DFT results

Crystal  System  Theory  Remark  Specific resistance added to the clean boundary's [fΩ m²]  Specific resistance [fΩ m²]  Mean electron reflection probability [%]  Landauer conductance per area [×10¹⁵ S/m²]
F at the Σ5(001) twist GB in fcc Ir  sitting substitutionally on Ir positions, solute excess counted as 1.35 solute atoms per nm²  PBEsol + Landauer transport  the same calculation in r2SCAN missed its lab check on pure metals' clean boundaries; may not be converged  0.046  0.647  56.9  0.8798